Computed values

Crystal	Space group	System	Functional	Remark	Result
Mg<sub>2</sub>ZnO<sub>3</sub>	-	(001) film, about 13 Å thick ({100} on the underlying cubic axes)	BLYP	-	conduction band minimum below the vacuum level 2.95 eV
L12-ordered CoPt<sub>3</sub>	-	Ni<sub>Pt</sub> defect, 1 in 24	DFT (r2SCAN)	doubtful	cell spin magnetic moment 24.86 μ_B
CoHfF<sub>6</sub>	Fm-3m	-	DFT (r2SCAN)	-	maximum atom-resolved spin moment 2.715 μ_B
LuBiO<sub>4</sub>	P2/c	(010) surface plane, 10.8 Å film	DFT (PBEsol)	doubtful: the cells may differ in a second way, such as a distortion that only some of them made, so their differences needn't come from the stated change	surface energy per unit area 1.26 J m-2
Co2NiCu2	I4mm	(110) surface, 6.9 Å film	hybrid DFT (HSE06)	doubtful: the cells may be in different spin or electronic states, so their differences needn't come from the stated change	near-Fermi-level density of states (DOS, window half-width ≈ 0.2 eV) 0.176 states/eV per atom; electron spin polarization in an energy window around E<sub>F</sub> -9.71 %; maximum atom-resolved spin moment 2.152 μ_B
In5Se8	I-4m2	Pb substituting for In (6-fold site), 1 in 10	DFT (r2SCAN)	doubtful: the average over energy may be far from the value at the Fermi level itself, and can even change the other way	near-Fermi-level density of states (DOS, window half-width ≈ 0.4 eV) 0.626 states/eV per atom
KIrS<sub>2</sub>	R-3m	S<sub>i</sub><sup>×</sup> defect, 28-atom cell, from the pure elements	DFT-LDA	doubtful: it includes the strain energy of another functional's geometry	E<sub>f</sub> 0.94 eV
Pt<sub>4</sub>CuSn	C2/m	(100) surface plane, 8.8 Å film	DFT-LDA	-	WF 5.34 eV
La<sub>6</sub>IrSn<sub>2</sub>	P-62m	-	OFR2	-	near-Fermi-level density of states (DOS, window half-width ≈ 0.2 eV) 1.393 states/eV per atom
ZrPdSi	P-62m	(10-10) surface plane, 5.7 Å film	DFT (PBEsol)	-	surface energy per unit area 2.50 J m-2
RuPdAs	F-43m	-	PET-MAD-S 1.6 (machine-learned potential)	-	Voigt–Reuss–Hill shear modulus 77.09 GPa; Hill-averaged Young's modulus 201.9 GPa; C11 334.0 GPa; C12 98.08 GPa; C44 57.61 GPa; Voigt-Reuss-Hill Poisson ratio ν<sub>VRH</sub> 0.310
Zr4SnC2Se	P-6m2	neutral Se-on-C antisite, 32-atom cell, from the pure elements	hybrid DFT (HSE06)	doubtful: it includes the strain energy of another functional's geometry	E<sub>f</sub> 1.10 eV